1. Sr2HfMnO6 (strontium hafnium manganese oxide) (P4/mmm, No. 123): r2SCAN meta-GGA (remark: not the ground state) net moment 0.31 μB per atom
2. NiAs-type CrTe: DFT (PBE) net moment 1.95 μB per atom [measured: saturation moment per atom 1.2 μB]
3. BaLa3Ni2O8 (barium lanthanum nickel oxide) (Amm2, No. 38): r2SCAN meta-GGA net moment 0.21 μB per atom
4. L21 MnNi2Si: DFT (PBE) net moment 0.93 μB per atom
5. Cu2CoO3 (P21/m): r2SCAN meta-GGA net moment 0.00 μB per atom
6. intermetallic Fe2AgCo (Cmmm, No. 65), on the lattice of Fe2RhCo: DFT (PBEsol) net moment 1.71 μB per atom
7. MnFeNi6 (P4/mmm): optB86b-vdW net moment 1.21 μB per atom
8. SrPbNd4O8 (strontium lead neodymium oxide) (Amm2, No. 38), +3% biaxial strain in the (010) plane: DFT (PBE) net moment 0.86 μB per atom
9. GdBrCl2 (Pm, No. 6), on the lattice of LaBrCl2: DFT (PBEsol) net moment 1.75 μB per atom
10. LaTiAl2O6 (lanthanum titanium aluminum oxide) (R32, No. 155), at 7.5 GPa: DFT (PBE) net moment 0.10 μB per atom
11. MnAuNiIn (F-43m): DFT (PBE) net moment 1.00 μB per atom
12. intermetallic ScTiCu2 (P4/mmm, No. 123): r2SCAN meta-GGA net moment 0.17 μB per atom